DFT results

r2SCAN run on Hg2Mg2STe3 (Pm, #6) finished: mean electron effective mass = 0.12 electron masses
PET-OMat-S (machine-learned potential) run on Fe2Mn4GeSi (P-4m2, #115) finished: volume = 11.3 Å³ per atom
HSE06 run on Au2IrSc (P4/mmm, #123), neutral scandium vacancy, 32-atom simulation cell, with respect to the elemental phases (remark: doubtful: it includes the strain energy of another functional's geometry) finished: formation energy = 4.65 eV
PET-OMAD-S (machine-learned potential) run on Sc4HfAl2 (R-3m) finished: lowest optical phonon at the zone centre (negative if imaginary) = 99.73 cm⁻¹